First-principles data

initially bare m-HfO2(-111) after substitution of 3.1 O/nm² by 2 Cl per O removed, periodic surface cell, 1.31 nm² in area
functional: r²SCAN+rVV10
broken back-bond count per simulation cell: 0.0